With r2SCAN with spin–orbit coupling, we obtain for hole transport in trigonal yttrium oxyfluoride a thermoelectric power at 600 K and a carrier density of 1e+18 cm⁻³ of 788 uV/K, a thermoelectric power at 600 K and a carrier density of 1e+19 cm⁻³ of 590 uV/K, a thermoelectric power at 600 K and a carrier density of 1e+20 cm⁻³ of 392 uV/K and a thermoelectric power at 600 K and a carrier density of 1e+21 cm⁻³ of 195 uV/K. Calculations on monoclinic V2O3(SeO4)2 [C2/c] with r²SCAN yield a mean V on-site force constant of 591 N/m, a mean Se on-site force constant of 878 N/m and a mean O on-site force constant of 278 N/m. With r²SCAN, we obtain for TiW7 [P4/mmm] a Ti c-axis RMS displacement at 298 K of 0.053 Å, a u_rms,⊥c(Ti, 298 K) of 0.053 Å, a W c-axis RMS displacement at 298 K of 0.047 Å and a u_rms,⊥c(W, 298 K) of 0.047 Å. Calculations on Zr(H2PO4)(PO4)·2H2O [P21] with r2SCAN and r2SCAN+rVV10 (remark: signs depend on the cell's orientation) yield an ionic contribution to the electro-optic coefficient r43 of 1.03 pm/V, an ionic contribution to the electro-optic coefficient r22 of -0.75 pm/V, an ionic contribution to the electro-optic coefficient r52 of -0.51 pm/V, an ionic contribution to the electro-optic coefficient r32 of 0.36 pm/V, an ionic contribution to the electro-optic coefficient r12 of 0.22 pm/V and an ionic contribution to the electro-optic coefficient r61 of 0.16 pm/V. With r2SCAN+rVV10, we obtain for monoclinic BiAs3Se6 [P21/m] a mean Bi on-site force constant of 87 N/m, a mean As on-site force constant of 102 N/m and a mean Se on-site force constant of 87 N/m. With r²SCAN, we obtain for LaScGe2O7 [C2] (remark: signs depend on the cell's orientation) an electronic contribution to the Pockels coefficient r32 of -0.08 pm/V, an electronic contribution to the Pockels coefficient r43 of -0.07 pm/V, an electronic contribution to the Pockels coefficient r61 of 0.23 pm/V, an electronic contribution to the Pockels coefficient r52 of 0.20 pm/V, an electronic contribution to the Pockels coefficient r12 of 0.22 pm/V and an electronic contribution to the Pockels coefficient r41 of 0.20 pm/V. With r²SCAN, we obtain for orthorhombic Ga5As3S3 [Pmm2] (T = 300 K) a size of cubic forces relative to harmonic forces in per cent for classical thermal motion of 17, a percent 4-phonon contribution to τ⁻¹ of heat-carrying phonons of 10 and a percentage contribution of tunneling to thermal conductivity of 1. With HSE06 with spin–orbit coupling, we obtain for mobile electrons in tetragonal Ag3CuIn4Te8 [P-4] a highest power factor normalised by the relaxation time at 600 K with a Seebeck coefficient of magnitude no less than 100 microvolts per K of 2.9 ×10¹⁰ W/(m K² s) and a highest power factor normalised by the relaxation time at 900 K with a Seebeck coefficient of magnitude no less than 100 microvolts per K of 6.8 ×10¹⁰ W/(m K² s). Calculations on hole transport in monoclinic CsAu2F7 [C2/c] with r2SCAN with spin–orbit coupling (remark: The holes are so heavy that they may hop rather than move in bands, which the calculation assumes) yield a peak thermoelectric power factor per relaxation time at 300 K of 4.3 ×10¹⁰ W/(m K² s), a peak thermoelectric power factor per relaxation time at 600 K of 4.2 ×10¹⁰ W/(m K² s) and a peak thermoelectric power factor per relaxation time at 900 K of 3.8 ×10¹⁰ W/(m K² s). Calculations on hole transport in tetragonal BiMgO2F [P4mm] with r2SCAN with spin–orbit coupling yield a thermoelectric power at 300 K and a carrier density of 1e+18 cm⁻³ of 729 uV/K, a thermoelectric power at 300 K and a carrier density of 1e+19 cm⁻³ of 531 uV/K, a thermoelectric power at 300 K and a carrier density of 1e+20 cm⁻³ of 335 uV/K and a thermoelectric power at 300 K and a carrier density of 1e+21 cm⁻³ of 157 uV/K. With r²SCAN, we obtain for tetragonal Ba2ZnGa4Al3 [P-4m2] a median phonon energy weighted by contribution to the resistivity at 77 K of 11 meV. With HSE06 with spin–orbit coupling, we obtain for holes in RbCdZrF7 [Cmcm] (remark: The holes are so heavy that they may hop rather than move in bands, which the calculation assumes) a thermoelectric power at 600 K and a carrier density of 1e+18 cm⁻³ of 815 uV/K, a thermoelectric power at 600 K and a carrier density of 1e+19 cm⁻³ of 616 uV/K, a thermoelectric power at 600 K and a carrier density of 1e+20 cm⁻³ of 418 uV/K and a thermoelectric power at 600 K and a carrier density of 1e+21 cm⁻³ of 213 uV/K.